Calculated properties

## an 8-layer stack of WSe2 in AbA BcB CaC AbA BcB CaC AbA BcB stacking, sites lettered from the bottom, anions in capitals
LDA results
remark: not checked against measurements
ΔV (electrostatic potential averaged over atomic sites, layer 8 − layer 7, counted from the bottom): -78.0 mV

## an 8-layer stack of WS2 in AbA BcB CaC AbA BcB CaC AbA BcB stacking, sites lettered from the bottom, anions in capitals
r²SCAN+rVV10 results
remark: not checked against measurements
ΔV (electrostatic potential averaged over atomic sites, layer 8 − layer 7, counted from the bottom): -60.6 mV
interlayer electron transfer from layer 7 up to layer 8: 1.79 ×10¹² cm⁻²

## 8-layer MoSe2 slab with the stacking sequence AbA BcB CaC AbA BcB CaC AbA BcB, sites lettered from the bottom, anions in capitals
LDA results
remark: not checked against measurements
ΔV (electrostatic potential averaged over atomic sites, layer 8 − layer 7, counted from the bottom): -81.3 mV